Calculated properties

Crystal & Space group & Theory & Result \\
\hline
Tl$_{2}$Cu$_{2}$MnS$_{4}$ & #12 & DFT (r2SCAN) & average volume per atom 21 A^3/atom \\
CsRhMo$_{2}$O$_{8}$ & #164 & DFT (r2SCAN) & bandgap pressure coefficient α$_{P}$ 12.6 meV/GPa; computed slope of E$_{g}$ versus the natural logarithm of volume -0.31 eV; computed slope of the minimum direct gap vs. ln(V/V$_{0}$) -0.42 eV; bulk modulus B 24.5 GPa \\
Tl$_{2}$MgF$_{8}$ & #12 & DFT (r2SCAN) & conduction-band effective mass at 5° from [10$\bar{1}$] 0.46 m_0; electron effective mass along b 0.48 m_0; electron effective mass at 29° from c* 0.54 m_0 \\
MoMnP & #62 & DFT (r2SCAN) & Mo 4d orbital occupancy per atom 5.5; occupied Mo 4d band center relative to the Fermi level -3.11 eV; Mn 3d orbital occupancy per atom 5.8; occupied Mn 3d band center relative to the Fermi level -2.58 eV; P 3p orbital occupancy per atom 3.6; occupied P 3p band center relative to the Fermi level -5.66 eV \\
AlGeTe$_{3}$ & #162 & r²SCAN+rVV10 & bandgap pressure coefficient α$_{P}$ -137 meV/GPa; computed slope of E$_{g}$ versus the natural logarithm of volume 3.17 eV; bulk modulus B 23.1 GPa \\
Cu$_{2}$Cr$_{3}$NbS$_{8}$ & #53 & DFT (r2SCAN) & average volume per atom 18 A^3/atom \\
ZrAu$_{6}$Zn & #12 & DFT (r2SCAN) & G-modulus 27.9 GPa; Young's modulus 78.7 GPa; Poisson ratio 0.41; crystal density 15.9 g cm⁻³; bulk modulus B 148 GPa; universal anisotropy index A^U 1.7 \\
Sc4SbPTe2 & P2/m & DFT (r2SCAN) & G-modulus 46.9 GPa; Young's modulus 116 GPa; Poisson ratio 0.24; crystal density 5.13 g cm⁻³; bulk modulus B 74.3 GPa; universal anisotropy index A^U 0.48 \\